Ga-Zn-O in the amorphous phase (Ga:Zn at. ratio 1:2), O atom (neighbours Zn at 1.87 Å (which has 4 O), Zn at 1.89 Å (4 O), Zn at 2.01 Å (3 O), Zn at 2.16 Å (4 O); 2.58 Å from the defect) at an O vacancy holding one H (charge -1; as H on metal; the missing O was bonded to 2 Ga and 1 Zn; nearest metals Ga at 1.6 Å, Ga at 1.7 Å, Zn at 2.1 Å, Zn at 2.6 Å and Zn at 3.5 Å) | LAK ΔSCF on r2SCAN geometries (remark: not checked against measurements; a learned potential made the glass; metals trap two of the electrons, and in HSE06 such forms are almost never as stable as charge +1; without the cell's charged background, about 0.2 eV higher per unit of positive charge) | O 1s XPS binding energy shift vs. the mean over O atoms in the defect-free film: -0.49 eV
alpha-quartz SiO$_{2}$, As-on-Si substitution adjacent to a Ge-on-Si substitution, charge -1, atom: O with 1 Ge at 1.72 Å and 1 As at 1.82 Å, 1.7 Å from the defect | r2SCAN | net Bader charge on O in the ground state: -1.21 e | change in O Bader charge relative to the perfect crystal: 0.42 e
gas-phase reaction NCl → N + Cl | a collision-limit estimate on ωB97M(2)//PBE0-D3(BJ) (remark: not checked against measurements) | log₁₀ of the upper-bound high-pressure-limit rate coefficient in s⁻¹ at 200 °C: -13.5 | log₁₀ of the upper-bound high-pressure-limit rate coefficient in s⁻¹ at 300 °C: -8.5 | log₁₀ of the upper-bound high-pressure-limit rate coefficient in s⁻¹ at 400 °C: -5.0
acetylacetone (enol) adsorbed on bare monoclinic HfO2(001), coverage 0.95 per nm², intact | r2SCAN+rVV10 (remark: the surface is metastable, as it has a lower form; at best metastable, as a reacted form is lower in r2SCAN+rVV10; a bond of the surface opens) | shortest O_ads–Hf_surf bond distance: 2.00 Å | shortest C_ads–O_surf bond distance: 1.43 Å
Re substituting for Mo at the Σ5 (310)[001] symmetric tilt grain boundary in bcc Mo, one Re atom per 0.31 nm² of boundary, pulled along its normal at 0 K with the lateral lattice held, 52-site bicrystal 5.2 Å across at its narrowest with boundaries 13 Å apart, strain counted from the clean bicrystal's length | r2SCAN | distance between the Mo-Mo neighbours that the load stretches most (at 0% strain): 2.65 Å | distance from the center of the largest void to the nearest nucleus at 0% strain: 2.2 Å
Si(111), with one H on each top Si atom, etch step (*Si)SiH(OH)2 → *SiH + Si(OH)2(g) (Si(OH)2 leaving), 1.15 nm² cell | HSE06-D3(BJ)//r2SCAN+rVV10 (remark: not checked against measurements) | reaction energy with the products still adsorbed: 1.56 eV
clean Si0.75Ge0.25(001)-2×1, strained to the lattice of Si (−1.0%), reaction SiH3CH3(g) → SiH2CH3* + H* (dissociative adsorption) at the two atoms of one dimer (bare Si and bare Si), 2.36 nm² cell | rev-vdW-DF2//r2SCAN+rVV10 (remark: r2SCAN+rVV10 missed its lab check on barriers; one random arrangement of the alloy) | activation energy from the adsorbed state: 0.47 eV | apparent activation energy (TS relative to the separated reactants): -0.11 eV | reverse barrier: 1.93 eV | ΔE‡_overall, largest rise from any state to a subsequent one: 0.47 eV
O on an outer site of S in free-standing monolayer TiS3 | HSE06 (remark: not checked against measurements) | E$_{form}$ (neutral) relative to the isolated O$_{2}$ molecule and α-S: -1.11 eV
gaseous SF2Cl, name: chlorodifluorosulfur | ωB97X-D3(BJ) | max. Hirshfeld spin on any one F atom: 0.13 | Hirshfeld atomic spin population of chlorine: 0.24
Ru(0001) with a quarter monolayer of atomic oxygen adsorbed at hcp hollows in a (2×2) arrangement, F atom (bonded to Si, and to Ru of the surface) of intact adsorbed SiMe3F, coverage 0.99 per nm² | PBEsol ΔSCF on r2SCAN+rVV10 geometries (remark: not checked against measurements) | core-level F 1s binding-energy shift (relative to F bonded to Si in gaseous SiMe3F, after adding the adsorbate-free surface's work function): -0.53 eV
Si substituting for Ni at the (101) twin boundary in MnP-type NiSi, 0.99 solute atoms per nm² | r2SCAN (remark: not checked against measurements; a lower structure may exist) | E$_{seg}$ (best site, relative to the matching site in bulk NiSi, negative if bound): -1.86 eV
aqueous cleavage of the Al-N bond of [Al(OH)3-NH2]⁻ (a cluster model of AlN in an alkali) by water, 3 further explicit waters, in pure water, hydrolysis | LC-ωPBE-D3(BJ)/SMD//B3LYP-D4 (remark: this method missed its lab check; includes the metal's uptake of water; the metal may hold too few waters) | Gibbs free energy of association of the separated reactants into the reactant complex at 25 °C: -51.3 kJ/mol | G(TS) − ΣG(isolated reactants) for Al–N bond cleavage at 25 °C: -43.4 kJ/mol | ΔG$_{PC}$ relative to isolated reactants (T = 25 °C): -64.1 kJ/mol